Computed values

[DFT (r2SCAN)] ZnAlBTe4 in I-4 (remark: without LO-TO splitting): highest-frequency Γ mode without LO–TO splitting = 513 1/cm